* B2 iron monosilicide, (110) slab, 13.5 Å thick film: WC (remark: doubtful: it includes the strain energy of another functional's geometry) E_surf 1.97 J/m^2
* half-Heusler NbIrGe, neutral Nb vacancy (VNb), vs. pure elements, 24 atoms/cell: PET-OMat-S (machine-learned potential) defect formation energy 3.97 eV
* Pt2CuAl [P4/mmm], substitutional Mn on the Pt site (MnPt), 1/16 substitution: HSE06 average DOS within approximately ±0.4 eV of the Fermi level 0.182 states/eV per atom, spin polarization near EF -10.14 %, net magnetic moment of the simulation cell (spin only) 4.493 μB, largest atomic spin magnetic moment 4.319 μB
* ordered Mg0.25Zn0.75S [P3m1], substitutional Bi on the S site (BiS) (site 8 of 8), 12.5% Bi substitution: r2SCAN calculated HOMO-LUMO energy gap ΔEHL 0.000 eV
* In3Al2NP4 [Cm]: r²SCAN+rVV10 (remark: doubtful) hole conductivity effective mass (directional harmonic mean) 0.254 m_e
* IrNi3CuAl5 [P4mm], (110) surface, 6.2 Å film: HISS work function 4.87 eV
* Ba3Sc2WO9 [P-3m1], neutral O vacancy (VO) (next to 2 Sc), vs. pure elements, 30 atoms/cell: r²SCAN+rVV10 defect formation energy 6.44 eV
* Ca2Cu3ZnGe4 [P-4m2], neutral Cu vacancy (VCu) (4-fold site), simulation box of 30 atoms: BEEF-vdW average DOS within approximately ±0.4 eV of the Fermi level 0.357 states/eV per atom
* niobium disulfide [R-3m]: LDA average DOS within approximately ±0.4 eV of the Fermi level 0.521 states/eV per atom
* Mg3Ge2 [P4_32_12], (100) slab, 5.3 Å thick film: TM (remark: doubtful: it includes the strain energy of another functional's geometry) E_surf 0.86 J/m^2
* ScPt3Ga3 [R-3], (10-11) surface, 11.0 Å film: r²SCAN+rVV10 E_surf 1.65 J/m^2
* Ga2AlAs3 [C2]: PET-OMAD-S+D3(BJ) (machine-learned potential) VRH shear modulus G 37.35 GPa, modulus of elasticity (Hill average) 95.14 GPa, νH 0.274, empirically estimated Vickers hardness 5.640 GPa, longitudinal sound speed in the polycrystalline material 4.947 km s⁻¹, speed of sound (shear waves, polycrystal) 2.762 km s⁻¹
* NiCu4Al2 [Cm]: PBEsol calculated bandgap 0.00 eV
* melilite-type barium magnesium disilicate: PBEsol CBM effective mass 0.44 m_e
* YCu2As2 [P-3m1], (11-20) surface, 8.1 Å film: LDA work function 4.61 eV
* Cs3RbLi4Si2O8 [P1]: MS-PBEl (remark: doubtful: it includes the strain energy of another functional's geometry) energy of mixing ΔE_mix (reference states: Rb2Li2SiO4 and Cs2Li2SiO4, both in space group P-1) 1.978 meV/atom